Compound & Space group & System & Functional & Remark & Result \\
\hline
YSi2NbO8 & I-4 & F substituting for O (site 1 of 2), 1 in 16 & AM05 & - & net spin moment of the cell 1 μB; largest spin moment on one atom 0.523 μB \\
HfZrSe2Te2 & Pm & - & PBE+D3(BJ) & - & volume 26.5 Å³/atom \\
ordered WS0.5Se1.5 & C2/m & ultrathin sheet, 2 layers & rev-vdW-DF2 & - & ionization energy 5.03 eV \\
ordered HfSnS3.5Te0.5 & Cm & neutral interstitial Te, 24-atom cell, from the pure elements & BLYP & doubtful: it includes the strain energy of another functional's geometry & formation energy 1.95 eV \\